Simulation summary

tetragonal cesium manganese arsenide CsMn4As3 [P4/mmm, no. 123] by DFT-r2SCAN => calculated density 5.04 g/cm^3, energy above the lowest-energy combination of other phases -68 meV/atom, cohesive energy Ec 3.36 eV/atom
orthorhombic lithium scandium indium bromide Li2ScInBr6 [Cmc2_1, no. 36] by r2SCAN+rVV10 => calculated density 4.03 g/cm^3, energy above the lowest-energy combination of other phases 34 meV/atom, cohesive energy Ec 3.49 eV/atom
rhombohedral Ca4PNCl2 [R-3m, no. 166] by r2SCAN+rVV10 => calculated density 2.65 g/cm^3, energy above the lowest-energy combination of other phases 86 meV/atom, cohesive energy Ec 4.33 eV/atom
trigonal lithium cobalt sulfide Li3Co4S8 [P-3m1, no. 164] by DFT-r2SCAN => calculated density 3.85 g/cm^3, energy above the lowest-energy combination of other phases 30 meV/atom, cohesive energy Ec 3.93 eV/atom, total DOS at the Fermi energy 0.51 per eV per atom